* MnP-type NiSi in Pnma: RPBE (remark: not checked against measurements) specific Sharvin conductance, (001) plane 0.500 ×10¹⁵ S/m², specific Sharvin conductance, (100) plane 0.644 ×10¹⁵ S/m², specific Sharvin conductance, (010) plane 0.566 ×10¹⁵ S/m², specific Sharvin conductance, (110) plane 0.609 ×10¹⁵ S/m², specific Sharvin conductance, (101) plane 0.625 ×10¹⁵ S/m², specific Sharvin conductance, (011) plane 0.563 ×10¹⁵ S/m²